(1 1 0)-oriented Cu3SnF8 surface in C222, outermost layer a half-occupied layer of Cu, subsurface F by r²SCAN => site-projected magnetic moment of the outermost Cu atoms 0.01 μ_B
(0 0 1)-oriented stannite copper manganese tin selenide surface in I-42m, outermost layer a half-occupied layer of Cu, subsurface 2 Se, pattern: 1 of 2 that end so by r²SCAN => site-projected magnetic moment of the outermost Mn atoms 4.28 μ_B
(1 0 0)-oriented Ca2Cu3O5 surface in Cmmm, outermost layer Ca2Cu3O5, subsurface Ca2Cu3O5 by r²SCAN => site-projected magnetic moment of the outermost Cu atoms 0.45 μ_B
K2Mn(SO4)2·2H2O in P-1, (100) surface, ending in O over O, O and H by r²SCAN+U => site-projected magnetic moment of the outermost Mn atoms 4.17 μ_B
(0001)-oriented Y2In surface in P63/mmc, outermost layer Y, subsurface Y2In2 by r²SCAN => site-projected magnetic moment of the outermost Y atoms 0.44 μ_B
(1 1 0)-oriented CaFe4Al8 surface in I4/mmm, outermost layer a half-occupied layer of CaFe2, subsurface 2 Al by r²SCAN => site-projected magnetic moment of the outermost Fe atoms 2.74 μ_B
Na2UO2(BO3) in Cmcm, (1 1 0) surface plane, outermost layer O, subsurface O by r²SCAN+U => site-projected magnetic moment of the outermost U atoms 0.76 μ_B
(1 1 0)-oriented clinopyroxene manganese metagermanate surface, outermost layer O, subsurface Mn by r²SCAN+U => site-projected magnetic moment of the outermost Mn atoms 3.99 μ_B
Mn3Co20B6 in Fm-3m, (100) surface, ending in half a plane of Mn over B by r²SCAN => site-projected magnetic moment of the outermost Mn atoms 3.87 μ_B, site-projected magnetic moment of the outermost Co atoms 1.93 μ_B
(10-10)-oriented Mn3Sn2Ge surface in P6/mmm, outermost layer a half-occupied layer of MnGe, subsurface Sn by r²SCAN => site-projected magnetic moment of the outermost Mn atoms 3.80 μ_B
(0 1 0)-oriented Y2V2O7 surface in P-1, outermost layer O, subsurface YO by r²SCAN+U => site-projected magnetic moment of the outermost V atoms 0.74 μ_B
(0 0 1)-oriented Mn2Au surface in I4/mmm, outermost layer Mn, subsurface Au by r²SCAN => site-projected magnetic moment of the outermost Mn atoms 4.27 μ_B
K2NiF4-type potassium tetrafluoromanganate(II), (1 1 0) surface plane, outermost layer a half-occupied layer of F, subsurface K2MnF2 by r²SCAN+U => site-projected magnetic moment of the outermost Mn atoms 4.08 μ_B
(1 0 1)-oriented GdPd2Si surface in Pnma, outermost layer Gd, subsurface Gd and Pd2Si by r²SCAN => site-projected magnetic moment of the outermost Gd atoms 7.05 μ_B
RuIrO4 in Cmmm, (100) surface, ending in O over RuIrO2 by r²SCAN => site-projected magnetic moment of the outermost Ru atoms 0.46 μ_B
Tm6ReO12 in R-3, (14-50) surface, ending in 2 O over Tm6ReO8 by r²SCAN (remark: 4f moments left out) => site-projected magnetic moment of the outermost Re atoms 0.00 μ_B